* aminated monoclinic HfO2(001), with 3.8 bridging NH2 and 3.8 bridging OH per nm², etch step *Hf + *OH + HF(g) → *Hf-F + H2O(g) (HF turning OH into H2O), 1.06 nm² cell: r²SCAN+rVV10 (remark: not checked against measurements; other bonds change too; the surface is metastable, as it has a lower form) reverse activation energy from the adsorbed products 0.31 eV, Ea,overall (largest rise from any state to a later one, incl. desorption) 0.44 eV
* titanium-doped Hf0.5Zr0.5O2, monoclinic P21/c polymorph, 6.25% cation-site doping, polar-phase (001) in-plane lattice, ε∥ = -3%, this phase in its lowest-energy epitaxial orientation, single quasirandom Hf15Zr15Ti2O64 supercell: LDA (remark: not checked against measurements) calculated band gap Eg (counting any defect levels) 3.1 eV